r²SCAN+rVV10 predicts that a surface Si atom (bonded to Si and 2 Ge, and to O of the adsorbate; level with the adsorbate-free surface's top heavy atom) beside reacted HCHO (turned into CH3O (with H from the slab, on Si)) on H-terminated Si0.5Ge0.5(100)-(2×1) (one H per dimer atom) (surface coverage 0.82 nm⁻²) (remark: one random arrangement of the alloy; other products may be lower) has a bond length d(Si-Si) of 2.37 angstrom, a d_min(Si–Ge) of 2.41 angstrom, a longest Si–Ge bond length of 2.44 angstrom and a Si–O bond length to the adsorbate of 1.65 angstrom.